Calculated properties

[HSE06] Rb2NiSb2 (Cmcm) (remark: doubtful: it includes the strain energy of another functional's geometry): formation energy = -0.44 eV per atom